Calculated properties

With HSE06, we obtain for V_O defect in the interface region of a-Al2O3 on a-In3GaZn2O8 (a-Al2O3 side, 1.4 Å from interface 2, site with 3 Al nearest neighbors) (remark: one site in one model; a metastable level; includes a wider rearrangement of the stack; not converged with the cell's size; this method missed its lab check; includes rebonding) an E − EV of amorphous In3GaZn2O8 for the vertical 0 → +1 transition of 0.57 eV, a structural relaxation energy after vertical charging, q = 0 to q = +1 of 1.65 eV and a total mass-weighted displacement, +1/0 of 8.2 amu^½ Å.